Nb2MoRu (space group Fm-3m)
functional: LDA
remark: doubtful
mean Fermi velocity: 3.554 10⁵ m/s

Ag2Nb (space group Immm)
functional: r2SCAN
remark: doubtful
mean Fermi velocity: 3.818 10⁵ m/s

GaCe (space group Cmcm), (001) plane strained biaxially by +1%
functional: PBEsol
mean Fermi velocity: 0.657 10⁵ m/s
spin polarisation near the Fermi level: 73.55 %
largest spin moment on one atom: 0.598 μB
energy relative to the unstrained cell: 1.819 meV/atom
mean in-plane stress, positive in tension: 1.120 GPa

ZrZnPbAl (space group Pmmm), -2.4% biaxial strain in the (001) plane, other dimensions held
functional: GAM
remark: doubtful
mean Fermi velocity: 5.921 10⁵ m/s

In2AgAu (space group P3m1), at 1 gigapascals
functional: PBEsol
remark: doubtful
mean Fermi velocity: 9.562 10⁵ m/s

Cu3Au-type Pt3V, +3% (001) biaxial strain, out-of-plane dimension fixed
functional: PBEsol
remark: doubtful
mean Fermi velocity: 2.319 10⁵ m/s
energy relative to the unstrained cell: 44.63 meV/atom

ScAs (space group Pm-3m), lattice parameters set to ScSb values
functional: r2SCAN
remark: doubtful
mean Fermi velocity: 3.027 10⁵ m/s

NiCo2W (space group P4/mmm), under uniaxial strain of +2.4% in the [001] direction
functional: HSE06
mean Fermi velocity: 4.245 10⁵ m/s

PbSiC2 (space group Pmm2), at 1 gigapascals
functional: rev-vdW-DF2
remark: doubtful
mean Fermi velocity: 7.155 10⁵ m/s

CuNb2Hf (space group P4/mmm)
functional: WC
remark: doubtful
mean Fermi velocity: 2.749 10⁵ m/s

CaZn (space group Cmcm), +1.2% shear strain between [100] and [010]
functional: PBEsol
remark: doubtful
mean Fermi velocity: 4.464 10⁵ m/s

HfPo (space group P6_3/mmc)
functional: r2SCAN+SOC
remark: doubtful
mean Fermi velocity: 3.681 10⁵ m/s

IrRu (space group P-3m1), (0001) plane strained biaxially by -1%
functional: r2SCAN
mean Fermi velocity: 5.441 10⁵ m/s
energy relative to the unstrained cell: 6.298 meV/atom
mean in-plane stress, positive in tension: -7.358 GPa

AuInSTe (space group R3m)
functional: HSE06
remark: doubtful
mean Fermi velocity: 4.248 10⁵ m/s

alpha-NiS, (0001) plane strained biaxially by -2.25%
functional: PBEsol
remark: doubtful
mean Fermi velocity: 3.587 10⁵ m/s

Al (space group P6/mmm)
functional: PBEsol
remark: doubtful
mean Fermi velocity: 13.83 10⁵ m/s

VAuTe2 (space group R-3m), at 15 gigapascals
functional: rSCAN
remark: doubtful
mean Fermi velocity: 2.919 10⁵ m/s

Heusler FeCo2Ge (space group Fm-3m), +2% biaxial strain in the (001) plane
functional: LDA
mean Fermi velocity: 2.102 10⁵ m/s
spin polarisation near the Fermi level: -66.41 %
largest spin moment on one atom: 2.627 μB
energy relative to the unstrained cell: 4.103 meV/atom
mean in-plane stress, positive in tension: 3.307 GPa

BiLa (space group P4/mmm), at 1.5 gigapascals
functional: PBEsol
remark: doubtful
mean Fermi velocity: 3.668 10⁵ m/s

Pd2CuIn (space group P4/mmm), +1% biaxial strain in the (110) plane
functional: PBEsol
remark: doubtful
mean Fermi velocity: 6.054 10⁵ m/s

SnTi3 (space group Pm-3m), (001) plane strained biaxially by -0.8%
functional: r2SCAN+SOC
remark: doubtful
mean Fermi velocity: 1.868 10⁵ m/s

L12 FePd3 (space group Pm-3m)
functional: r2SCAN-L
remark: doubtful
mean Fermi velocity: 2.933 10⁵ m/s

BaGe2 (space group P6/mmm)
functional: HSE06
remark: doubtful
mean Fermi velocity: 6.545 10⁵ m/s

hcp Mg (space group P6_3/mmc), (0001) plane strained biaxially by +1%
functional: LDA
mean Fermi velocity: 10.39 10⁵ m/s

CdPd (space group Pm-3m)
functional: MS2
remark: doubtful
mean Fermi velocity: 7.957 10⁵ m/s

TaN (space group P63mc)
functional: r2SCAN
remark: doubtful
mean Fermi velocity: 2.507 10⁵ m/s

Pt2NbLi (space group P4/mmm)
functional: r2SCAN
remark: doubtful
mean Fermi velocity: 5.824 10⁵ m/s

hcp Mn (space group P6_3/mmc), 10 GPa, hcp starting geometry
functional: r2SCAN
remark: doubtful
mean Fermi velocity: 3.148 10⁵ m/s

Al2CaSb (space group P4/mmm)
functional: HSE06
remark: doubtful
mean Fermi velocity: 6.694 10⁵ m/s

ordered GaTe0.5S0.5 (space group P4/mmm)
functional: r2SCAN+SOC
remark: doubtful
mean Fermi velocity: 9.235 10⁵ m/s

anti-CdI2-type Ta2C, (10-10) plane strained biaxially by -4.5%
functional: v2-sregTM
remark: doubtful
mean Fermi velocity: 4.199 10⁵ m/s

TiMoRu2 (space group P4/mmm), +1.6% biaxial strain in the (100) plane
functional: r2SCAN
mean Fermi velocity: 4.484 10⁵ m/s
energy relative to the unstrained cell: 10.21 meV/atom
mean in-plane stress, positive in tension: 7.282 GPa